Calculated properties

ZrHfC2 (R-3m), (10-10) surface, 4.7 Å film
functional: LDA
N(E) within ~0.2 eV of EF: 0.905 states/eV per atom

(110) B2 YRh surface, slab thickness = 14.4 Å
functional: GGA-PBEsol
N(E) within ~0.2 eV of EF: 0.651 states/eV per atom